Computed values

Formula  Symmetry  System  Theory  Result  lab value
zincblende boron phosphide  -  under 10 GPa pressure  PET-OMAD-S (machine-learned potential)  Voigt–Reuss–Hill shear modulus 141.9 GPa; Hill-averaged Young's modulus 343.6 GPa; elastic stiffness constant C11 342.9 GPa; elastic stiffness constant C12 125.6 GPa; elastic stiffness constant C44 169.6 GPa; Hill-averaged Poisson ratio 0.211  BP (F-43m) at ambient pressure: shear modulus = 136 GPa, Young's modulus = 324 GPa, C11 = 315 GPa (293 K), C12 = 100 GPa (293 K), Poisson's ratio = 0.19; BP (zincblende, F-43m) at ambient pressure: C44 = 160 GPa (298 K, Brillouin scattering)
Ni2HfSi2  Fmmm  -  PET-OMAD-S (machine-learned potential)  Voigt–Reuss–Hill shear modulus 68.75 GPa; Hill-averaged Young's modulus 182.4 GPa; largest normal-mode wavenumber at the simulation cell's Brillouin-zone center 523.2 1/cm; Hill-averaged Poisson ratio 0.327; longitudinal acoustic velocity (polycrystalline average) 5.504 km/s; speed of sound (shear waves, polycrystal) 2.792 km/s  -